Computed values

[MS2] Ru3HgC (R-3m, no. 166): magnetic moment = 0.37 μB/atom
[optB86b-vdW] Ru2Co2Pt3Ge2Si2 (P3m1, no. 156) (remark: doubtful: it includes the strain energy of another functional's geometry): energy of mixing from Ru2Co5Ge2Si2 and Ru2Pt5Ge2Si2 in the P3m1 structure = 44.63 meV/atom
[r2SCAN meta-GGA] ordered Ga0.8Al0.2Sb (Imm2, no. 44), Ge substitutional on Ga (site 1 of 2), 12.5% Ge-doped: lattice constant a = 4.378 Å, lattice constant b = 21.86 Å, lattice constant c = 6.153 Å, mean distance from the doped site to its 4 nearest neighbours = 2.719 Å, change in volume per atom = 1.383 %
[mBJ] ordered Cs0.5K0.5AgO (Immm, no. 71): hole mass (harmonic mean over directions) = 1.766 m_e
[r2SCAN meta-GGA] Sr3CdF8 (Pm-3m, no. 221): theoretical widest gap near the Fermi level = 5.458 eV, theoretical gap between filled and empty levels = 5.458 eV
[DFT (PBEsol)] brookite TiO2 (010) surface, t_film = 4.6 Å: electron affinity = 4.70 eV [measured: TiO2 (rutile, P42/mnm): electron affinity = 4 eV]
[DFT (PBEsol)] La4CuNiO8 (Cmmm, no. 65): largest spin moment on one atom = 0.383 μB, energy of mixing from La2CuO4 and La2NiO4 in the I4/mmm structure = 5.831 meV/atom
[MACE-MPA-0 (machine-learned potential)] MoSi3C4 (11-20) surface (P3m1, no. 156), t_film = 4.7 Å: surface energy = 2.35 J/m2
[r2SCAN meta-GGA] hcp Ni (10-10) surface, t_film = 8.6 Å: magnetic moment = 0.75 μB/atom
[PW91] SnO, sheet: electron affinity = 2.14 eV
[DFT (PBE)] Al3AsSb2 (P-4m2), neutral Sb vacancy (site 1 of 3), 24-atom cell: mean outward shift of the defect site's first shell of neighbours = -0.268 Å, largest shift of a host atom = 1.103 Å
[DFT (PBEsol)] K2NaAlH6 (Fm-3m): formation energy = -0.27 eV/atom